crystal, space group, case, method, remark, result, measured
Hf2Ta2TeS3Se4, Cm, -, HSE06+D3(BJ), -, calculated band gap 0.0 eV, -
Ti6CoSb2, P-62m, -, LDA, -, density of states within about 0.4 eV of the Fermi level 1.050 states/eV per atom, -
Ni2GaP (nickel gallium phosphide), -, "(010) film, ~8 Å thick, indexed on the ordered crystal's axes", LDA, -, density of states within about 0.2 eV of the Fermi level 0.566 states/eV per atom, -
intermetallic Fe2Pd8Au, "C2/m, No. 12", -, r2SCAN, -, lattice constant a 13.87 Å; lattice constant b 3.941 Å; lattice constant c 6.238 Å; density 11.82 g/cm³; mean distance to the nearest neighbour 2.636 Å; β of the conventional cell 107.1 °, -
Cd2CuP2O8, "P-1, No. 2", -, TM, -, largest spin moment on one atom 0.655 μB, -
CaRhSb2 (calcium rhodium antimonide), "P4/nmm, No. 129", "(100) face, film thickness 4.3 Å", PBEsol, -, work function 4.3 eV, -
CsSc3Cu2Te6 (cesium scandium copper telluride), "C2/m, No. 12", "neutral V_Sc center (7-fold site), 36-atom cell, μ_i = μ_i(pure element)", r2SCAN+rVV10, doubtful: it includes the strain energy of another functional's geometry, defect formation energy 4.8 eV, -
LiNbO3-type ZnTiO3, -, "Ir_Zn center, 1 of 8 replaced", DD-RSH-CAM, -, calculated widest gap near the Fermi level 3.374 eV; calculated gap between filled and empty levels 0.000 eV; net spin moment of the cell 1 μB; largest spin moment on one atom 0.161 μB, undoped ZnTiO3 (R-3): band gap 3.1 eV
PdSe6Br2, "P-1, No. 2", -, ωB97X, -, calculated widest gap near the Fermi level 6.099 eV; calculated gap between filled and empty levels 6.099 eV, -
Mg3Cd2BeS3Te3, "Cm, No. 8", -, PET-OMat-S+D3(BJ) (machine-learned potential), -, energy of formation -0.8 eV/atom, -
intermetallic MgAg2Cu (100), "I-4m2, No. 119", film thickness 7.9 Å, LDA, -, calculated band gap 0.0 eV, -
InSbSTe2, "Pm, No. 6", "sheet, 1 monolayer", r2SCAN+D3(BJ), doubtful, ionization energy 5.6 eV, -
SrRhGa6, P4/mmm, "neutral Ga vacancy (9-fold site), 32-atom cell, from the pure elements", HSE06, doubtful: it includes the strain energy of another functional's geometry, defect formation energy 1.8 eV, -
D011 NiAl3, -, "Pb_Al center (3-fold site), 1 of 24 replaced", HSE06, -, substitution energy 2.0 eV, -
V6MoGe (vanadium molybdenum germanide), "Pm-3, No. 200", -, OFR2, -, density of states within about 0.4 eV of the Fermi level 0.922 states/eV per atom, -
Nb4NiP (niobium nickel phosphide), "P4/mcc, No. 124", -, r2SCAN, -, lattice constant a 6.147 Å; lattice constant c 4.955 Å; density 8.182 g/cm³; mean distance to the nearest neighbour 2.570 Å; shortest distance between two atoms 2.477 Å, -